A15 W, ε_biax = +2.4% in the (110) plane, all other strains zero by DFT-LDA → DOS near EF (about ±0.2 eV) 0.324 states/eV per atom, ΔE vs. the undeformed cell 40.48 meV/atom, average in-plane stress (σxx + σyy)/2 (tensile > 0) 16.38 GPa
Au2LaGe2 (I4/mmm) by HSEsol → average volume per atom 20 Å^3/atom
ZnInGaTe4 (I-4) by DFT (PBEsol) → ΔEf -0.3 eV/atom
Si5C3 (Amm2), at 8 GPa by r2SCAN meta-GGA → average volume per atom 12 Å^3/atom